DFT results

We ran HSE06 (partly with r2SCAN force constants) + T-matrix and Boltzmann transport on an As interstitial defect in 3C-SiC (defect charge +1, spin moment 2 μB, concentration 1·10²⁰ cm⁻³, neglecting scattering by free electrons and holes) (remark: the same calculation in r2SCAN missed its lab check on dopants that give free carriers; the defect's scattering is probably a little low; leaves out scattering by the defect's spin or reorientation; may not be converged in the phonon mesh; rough, as a distortion around the defect is nearly unstable) and found that its lattice thermal conductivity suppression (1 − κL/κL,0) at 300 K is 72 % and its additional thermal resistivity at 300 K is 4.8 m K/kW.